Computed values

With PBEsol, we obtain for Ba2Ag2SeTeF2 [P4mm] (+3% equibiaxial strain in (100)) a calculated Eg of 1.04 eV.
With r²SCAN, we obtain for WPd2 [Immm] (+3% equibiaxial strain in (001)) a calculated Eg of 0.00 eV.